Calculated properties

Task: estimate the harmonic transition-state theory on optB88-vdW//rev-vdW-DF2 result for the reaction CH3N(C)CH* → CH3NC* + CH* on W(110) (remark: the same calculation in rev-vdW-DF2 missed its lab check on barriers).
Answer: log10 of the forward rate constant in s⁻¹ (200 °C) 8.6, log10 of the forward rate constant in s⁻¹ (300 °C) 9.5, log10 of the forward rate constant in s⁻¹ (400 °C) 10.1 and log10 of the backward rate constant in s⁻¹ (300 °C, per site at unit coverages) -4.2

Task: estimate the harmonic transition-state theory on RPBE//rev-vdW-DF2 result for OH* dissociation to H* and O* on the Rh(211) surface.
Answer: log10 of the forward rate constant in s⁻¹ (200 °C) 3.3, log10 of the forward rate constant in s⁻¹ (300 °C) 5.0, log10 of the forward rate constant in s⁻¹ (400 °C) 6.2 and log10 of the backward rate constant in s⁻¹ (300 °C, per site at unit coverages) 5.3

Task: estimate the harmonic transition-state theory on optB88-vdW//rev-vdW-DF2 result for the reaction CH2NH* → CHNH* + H* on Mo/Si-terminated tetragonal MoSi2(110) (remark: the same calculation in rev-vdW-DF2 missed its lab check on barriers).
Answer: log10 of the forward rate constant in s⁻¹ (200 °C) 7.7, log10 of the forward rate constant in s⁻¹ (300 °C) 8.7, log10 of the forward rate constant in s⁻¹ (400 °C) 9.4, log10 of the backward rate constant in s⁻¹ (300 °C, per site at unit coverages) 6.7 and log10 of the reaction probability per collision from the gas (300 °C) 0.0

Task: estimate the harmonic transition-state theory on RPBE//rev-vdW-DF2 result for the elementary step MoO(OH)Cl2* → MoO2Cl2* + H* on β-Mo2N(001) (Mo/N termination).
Answer: log10 of the forward rate constant in s⁻¹ (200 °C) 2.8, log10 of the forward rate constant in s⁻¹ (300 °C) 4.5, log10 of the forward rate constant in s⁻¹ (400 °C) 5.7 and log10 of the backward rate constant in s⁻¹ (300 °C, per site at unit coverages) -1.8

Task: estimate the harmonic transition-state theory on optB88-vdW//rev-vdW-DF2 result for the surface reaction CH3C(ads) + O(ads) → CH2C(ads) + OH(ads) on Mo(321) (remark: the same calculation in rev-vdW-DF2 missed its lab check on barriers).
Answer: log10 of the forward rate constant in s⁻¹ (200 °C, per site at unit coverages) 0.6, log10 of the forward rate constant in s⁻¹ (300 °C, per site at unit coverages) 2.8, log10 of the forward rate constant in s⁻¹ (400 °C, per site at unit coverages) 4.3 and log10 of the backward rate constant in s⁻¹ (300 °C, per site at unit coverages) 4.6

Task: estimate the harmonic transition-state theory on rev-vdW-DF2 result for the reaction CH3I* → CH3* + I* on Si-terminated MnP-type RhSi(011) (axes b < a < c) (remark: this method missed its lab check on barriers).
Answer: log10 of the forward rate constant in s⁻¹ (200 °C) 6.4, log10 of the forward rate constant in s⁻¹ (300 °C) 7.4, log10 of the forward rate constant in s⁻¹ (400 °C) 8.1, log10 of the backward rate constant in s⁻¹ (300 °C, per site at unit coverages) -6.2 and log10 of the reaction probability per collision from the gas (300 °C) -2.0

Task: estimate the harmonic transition-state theory on rev-vdW-DF2 result for the reaction Ru(chd)* → Ru* + chd* on Ru(10-11) (chd: 1,3-cyclohexadiene) (remark: this method missed its lab check on barriers; DFT didn't follow the whole path).
Answer: log10 of the forward rate constant in s⁻¹ (200 °C) 0.6, log10 of the forward rate constant in s⁻¹ (300 °C) 2.7, log10 of the forward rate constant in s⁻¹ (400 °C) 4.2 and log10 of the backward rate constant in s⁻¹ (300 °C, per site at unit coverages) 1.2

Task: estimate the harmonic transition-state theory on optB88-vdW//rev-vdW-DF2 result for CH2C(CH)N(ads) → CHC(CH)N(ads) + H(ads) on Si-terminated CoSi2(111) (remark: the same calculation in rev-vdW-DF2 missed its lab check on barriers).
Answer: log10 of the forward rate constant in s⁻¹ (200 °C) 2.4, log10 of the forward rate constant in s⁻¹ (300 °C) 4.3, log10 of the forward rate constant in s⁻¹ (400 °C) 5.7 and log10 of the backward rate constant in s⁻¹ (300 °C, per site at unit coverages) 8.7

Q: What does harmonic transition-state theory on r²SCAN+rVV10//rev-vdW-DF2 give for CH2CH(CH2)O* → CH2CH(CH)O* + H* on Ir(211) (remark: the same calculation in rev-vdW-DF2 missed its lab check on barriers)?
A: The log10 of the forward rate constant in s⁻¹ (200 °C) is 7.4, the log10 of the forward rate constant in s⁻¹ (300 °C) is 8.3, the log10 of the forward rate constant in s⁻¹ (400 °C) is 9.0 and the log10 of the backward rate constant in s⁻¹ (300 °C, per site at unit coverages) is 1.8.

Task: estimate the harmonic transition-state theory on r²SCAN+rVV10//rev-vdW-DF2 result for CH3N(CH)NH* → CH3N(CH)N* + H* on Pt(111) (remark: the same calculation in rev-vdW-DF2 missed its lab check on barriers).
Answer: log10 of the forward rate constant in s⁻¹ (200 °C) 4.9, log10 of the forward rate constant in s⁻¹ (300 °C) 6.4, log10 of the forward rate constant in s⁻¹ (400 °C) 7.4 and log10 of the backward rate constant in s⁻¹ (300 °C, per site at unit coverages) 6.1

Q: What does harmonic transition-state theory on RPBE//rev-vdW-DF2 give for the reaction Al(dmap)(CH3)* → Al(dmap)* + CH3* on Cu(111) (dmap: 1-dimethylamino-2-propoxide)?
A: The log10 of the forward rate constant in s⁻¹ (200 °C) is 6.6, the log10 of the forward rate constant in s⁻¹ (300 °C) is 7.7, the log10 of the forward rate constant in s⁻¹ (400 °C) is 8.5 and the log10 of the backward rate constant in s⁻¹ (300 °C, per site at unit coverages) is 9.7.

Q: What does harmonic transition-state theory on RPBE//rev-vdW-DF2 give for the reaction AlH(N(CH3)2)2* → Al(N(CH3)2)2* + H* on Al/Rh-terminated RhAl(110)?
A: The log10 of the forward rate constant in s⁻¹ (200 °C) is 13.0, the log10 of the forward rate constant in s⁻¹ (300 °C) is 13.1, the log10 of the forward rate constant in s⁻¹ (400 °C) is 13.1, the log10 of the backward rate constant in s⁻¹ (300 °C, per site at unit coverages) is 12.9 and the log10 of the reaction probability per collision from the gas (300 °C) is 0.0.

Task: estimate the harmonic transition-state theory on RPBE//rev-vdW-DF2 result for the cleavage of surface-bound NH into adsorbed H and N atoms on the Al-terminated (110) facet of γ-TiAl.
Answer: log10 of the forward rate constant in s⁻¹ (200 °C) 4.3, log10 of the forward rate constant in s⁻¹ (300 °C) 5.9, log10 of the forward rate constant in s⁻¹ (400 °C) 7.0 and log10 of the backward rate constant in s⁻¹ (300 °C, per site at unit coverages) -0.1

Task: estimate the harmonic transition-state theory on r²SCAN+rVV10//rev-vdW-DF2 result for the reaction Ti(C6H6)2* → Ti(cyclo[CCHCHCHCHCH])(C6H6)* + H* on Si-terminated C49-TiSi2(021) (axes a < c < b) (remark: the same calculation in rev-vdW-DF2 missed its lab check on barriers).
Answer: log10 of the forward rate constant in s⁻¹ (200 °C) 8.1, log10 of the forward rate constant in s⁻¹ (300 °C) 8.7, log10 of the forward rate constant in s⁻¹ (400 °C) 9.2, log10 of the backward rate constant in s⁻¹ (300 °C, per site at unit coverages) -5.0 and log10 of the reaction probability per collision from the gas (300 °C) -0.5

Q: What does harmonic transition-state theory on optB88-vdW//rev-vdW-DF2 give for the reaction SiHN(C(CH3)(NCH(CH3)2))(CH(CH3)2)* → iPr-amd* + SiH* on Ni/Si-terminated NiSi(010) (axes b < a < c) (iPr-amd: N,N'-diisopropylacetamidinate) (remark: the same calculation in rev-vdW-DF2 missed its lab check on barriers)?
A: The log10 of the forward rate constant in s⁻¹ (200 °C) is 10.6, the log10 of the forward rate constant in s⁻¹ (300 °C) is 11.0, the log10 of the forward rate constant in s⁻¹ (400 °C) is 11.3 and the log10 of the backward rate constant in s⁻¹ (300 °C, per site at unit coverages) is 4.8.

Task: estimate the harmonic transition-state theory on optB88-vdW//rev-vdW-DF2 result for the reaction Ni(CH3N(CH2)CH2CH(CH3)O)(dmap)* → Ni(dmap)* + CH3N(CH2)CH2CH(CH3)O* on Ni-terminated δ-Ni2Si(100) (axes b < a < c) (dmap: 1-dimethylamino-2-propoxide) (remark: the same calculation in rev-vdW-DF2 missed its lab check on barriers; the saddle has no imaginary mode on a rigid slab).
Answer: log10 of the forward rate constant in s⁻¹ (200 °C) 5.4, log10 of the forward rate constant in s⁻¹ (300 °C) 6.8, log10 of the forward rate constant in s⁻¹ (400 °C) 7.8 and log10 of the backward rate constant in s⁻¹ (300 °C, per site at unit coverages) -2.0

Task: estimate the harmonic transition-state theory on RPBE//rev-vdW-DF2 result for NH2(ads) → NH(ads) + H(ads) on Si-terminated NiSi2(111).
Answer: log10 of the forward rate constant in s⁻¹ (200 °C) -5.3, log10 of the forward rate constant in s⁻¹ (300 °C) -2.3, log10 of the forward rate constant in s⁻¹ (400 °C) -0.1 and log10 of the backward rate constant in s⁻¹ (300 °C, per site at unit coverages) 6.9

Q: What does harmonic transition-state theory on rev-vdW-DF2 give for the TaN(10-11) surface reaction TaCl3* → TaCl2* + Cl* (ε phase, N-terminated slab) (remark: this method missed its lab check on barriers)?
A: The log10 of the forward rate constant in s⁻¹ (200 °C) is 9.9, the log10 of the forward rate constant in s⁻¹ (300 °C) is 10.3, the log10 of the forward rate constant in s⁻¹ (400 °C) is 10.6, the log10 of the backward rate constant in s⁻¹ (300 °C, per site at unit coverages) is 5.8 and the log10 of the reaction probability per collision from the gas (300 °C) is 0.0.

Task: estimate the harmonic transition-state theory on rev-vdW-DF2 result for the reaction of Al(C2H5)* with H* forming Al* and C2H6* on Al/Sc-terminated Al3Sc(111) (remark: this method missed its lab check on barriers).
Answer: log10 of the forward rate constant in s⁻¹ (200 °C, per site at unit coverages) -7.0, log10 of the forward rate constant in s⁻¹ (300 °C, per site at unit coverages) -3.5, log10 of the forward rate constant in s⁻¹ (400 °C, per site at unit coverages) -1.0 and log10 of the backward rate constant in s⁻¹ (300 °C, per site at unit coverages) -2.4

Task: estimate the harmonic transition-state theory on optB88-vdW//rev-vdW-DF2 result for the reaction Al(CH2CHCH2)I* → Al(CH2CHCH2)* + I* on Al/Ni-terminated NiAl(110) (remark: the same calculation in rev-vdW-DF2 missed its lab check on barriers; only an estimate, as no saddle converged).
Answer: log10 of the forward rate constant in s⁻¹ (200 °C) 11.7, log10 of the forward rate constant in s⁻¹ (300 °C) 11.9, log10 of the forward rate constant in s⁻¹ (400 °C) 12.0 and log10 of the backward rate constant in s⁻¹ (300 °C, per site at unit coverages) 12.0

Q: What does harmonic transition-state theory on optB88-vdW//rev-vdW-DF2 give for the dissociation of adsorbed OH into adsorbed H and O on Al-terminated θ-CuAl2(001) (remark: the same calculation in rev-vdW-DF2 missed its lab check on barriers)?
A: The log10 of the forward rate constant in s⁻¹ (200 °C) is 7.1, the log10 of the forward rate constant in s⁻¹ (300 °C) is 8.1, the log10 of the forward rate constant in s⁻¹ (400 °C) is 8.8 and the log10 of the backward rate constant in s⁻¹ (300 °C, per site at unit coverages) is -0.4.

Q: What does harmonic transition-state theory on RPBE//rev-vdW-DF2 give for the dissociation of adsorbed CH2C(CH)C(CH2)CH2 into adsorbed CH2C(CH2)C(CH)CH and adsorbed H on the Ru/Si-terminated (110) surface of CsCl-type RuSi?
A: The log10 of the forward rate constant in s⁻¹ (200 °C) is 6.2, the log10 of the forward rate constant in s⁻¹ (300 °C) is 7.4 and the log10 of the forward rate constant in s⁻¹ (400 °C) is 8.3.

Q: What does harmonic transition-state theory on RPBE//rev-vdW-DF2 give for the NH* + O* → OH* + N* step on the Si-terminated (110) facet of Mo3Si?
A: The log10 of the forward rate constant in s⁻¹ (200 °C, per site at unit coverages) is 6.3, the log10 of the forward rate constant in s⁻¹ (300 °C, per site at unit coverages) is 7.5, the log10 of the forward rate constant in s⁻¹ (400 °C, per site at unit coverages) is 8.3 and the log10 of the backward rate constant in s⁻¹ (300 °C, per site at unit coverages) is 10.2.

Q: What does harmonic transition-state theory on r²SCAN+rVV10//rev-vdW-DF2 give for SiH* dissociation to H* and Si* on the Ni(111) surface (remark: the same calculation in rev-vdW-DF2 missed its lab check on barriers; the saddle is mainly another motion than the bond's breaking)?
A: The log10 of the forward rate constant in s⁻¹ (200 °C) is 7.1, the log10 of the forward rate constant in s⁻¹ (300 °C) is 8.2, the log10 of the forward rate constant in s⁻¹ (400 °C) is 9.0 and the log10 of the backward rate constant in s⁻¹ (300 °C, per site at unit coverages) is 7.0.

Task: estimate the harmonic transition-state theory on rev-vdW-DF2 result for CH3OH(ads) → CH2OH(ads) + H(ads) on Al-terminated Al3Ti(110) (remark: this method missed its lab check on barriers).
Answer: log10 of the forward rate constant in s⁻¹ (200 °C) -4.1, log10 of the forward rate constant in s⁻¹ (300 °C) -1.3, log10 of the forward rate constant in s⁻¹ (400 °C) 0.8 and log10 of the reaction probability per collision from the gas (300 °C) -11.6

Task: estimate the harmonic transition-state theory on RPBE//rev-vdW-DF2 result for CH2CHCH(ads) → CHCHCH(ads) + H(ads) on Si-terminated TaSi2(10-12).
Answer: log10 of the forward rate constant in s⁻¹ (200 °C) 6.1, log10 of the forward rate constant in s⁻¹ (300 °C) 7.3, log10 of the forward rate constant in s⁻¹ (400 °C) 8.1 and log10 of the backward rate constant in s⁻¹ (300 °C, per site at unit coverages) 3.9

Task: estimate the harmonic transition-state theory on r²SCAN+rVV10//rev-vdW-DF2 result for CH3NC(ads) → CH2NC(ads) + H(ads) on CoSi(100) with mixed Co/Si termination (remark: the same calculation in rev-vdW-DF2 missed its lab check on barriers; the slab's lower magnetic state isn't used).
Answer: log10 of the forward rate constant in s⁻¹ (200 °C) 1.1, log10 of the forward rate constant in s⁻¹ (300 °C) 2.8, log10 of the forward rate constant in s⁻¹ (400 °C) 4.0 and log10 of the backward rate constant in s⁻¹ (300 °C, per site at unit coverages) 8.5

Q: What does harmonic transition-state theory on r²SCAN+rVV10//rev-vdW-DF2 give for the reaction cyclo[CCHCHCHCH]* → CHCHCHCHC* on Si-terminated TiSi(210) (axes b < c < a) (remark: the same calculation in rev-vdW-DF2 missed its lab check on barriers; a much lower path may exist)?
A: The log10 of the forward rate constant in s⁻¹ (200 °C) is -4.6, the log10 of the forward rate constant in s⁻¹ (300 °C) is -1.4, the log10 of the forward rate constant in s⁻¹ (400 °C) is 0.8 and the log10 of the backward rate constant in s⁻¹ (300 °C) is 0.3.

Q: What does harmonic transition-state theory on rev-vdW-DF2 give for the surface reaction CH3C(O)O(ads) + O(ads) → CH2C(O)O(ads) + OH(ads) on Co(0001) (remark: this method missed its lab check on barriers)?
A: The log10 of the forward rate constant in s⁻¹ (200 °C, per site at unit coverages) is -1.8, the log10 of the forward rate constant in s⁻¹ (300 °C, per site at unit coverages) is 0.5, the log10 of the forward rate constant in s⁻¹ (400 °C, per site at unit coverages) is 2.1 and the log10 of the backward rate constant in s⁻¹ (300 °C, per site at unit coverages) is 7.8.

Q: What does harmonic transition-state theory on optB88-vdW//rev-vdW-DF2 give for the surface step WF6* + H* ⟶ WF5* + HF* on tetragonal WSi2(112) terminated by Si (remark: the same calculation in rev-vdW-DF2 missed its lab check on barriers; only an estimate, as no saddle converged; further bonds break past the saddle)?
A: The log10 of the forward rate constant in s⁻¹ (200 °C, per site at unit coverages) is -5.5, the log10 of the forward rate constant in s⁻¹ (300 °C, per site at unit coverages) is -2.5, the log10 of the forward rate constant in s⁻¹ (400 °C, per site at unit coverages) is -0.4 and the log10 of the backward rate constant in s⁻¹ (300 °C, per site at unit coverages) is 5.1.

Task: estimate the harmonic transition-state theory on rev-vdW-DF2 result for the surface step Al(CH3)3Cl* + RuCl3* → Al(CH3)2Cl* + Ru(CH3)Cl3* on the aluminum-terminated (100) face of RuAl (remark: this method missed its lab check on barriers; an adsorbate has partly split; a bond is so stretched that an adsorbate may be little more than its pieces; close to its periodic image, so may depend on the cell's size; the barrier may be far too high, as the path may not begin at the reactant's lowest pose; only an estimate, as no saddle converged).
Answer: log10 of the forward rate constant in s⁻¹ (200 °C, per site at unit coverages) -0.6, log10 of the forward rate constant in s⁻¹ (300 °C, per site at unit coverages) 1.5 and log10 of the forward rate constant in s⁻¹ (400 °C, per site at unit coverages) 3.0